The (3 2 1) surface of NaMn3V4O12 (Im-3, no. 204) was studied in r2SCAN, where its surface energy equals 1.19 J/m2.

The (1 1 1) surface of cubic Li3Bi (Fm-3m, no. 225) was studied in r2SCAN, where its surface energy equals 0.44 J/m2.

Within r2SCAN, the (1 1 0) surface of CdGaAlTe4 (I-4, no. 82) (remark: may be polar) is found to have a surface energy of 0.45 J/m2.

The (10-12) surface of TiVGeC (P-3m1) was studied in r2SCAN, where its surface energy equals 2.19 J/m2.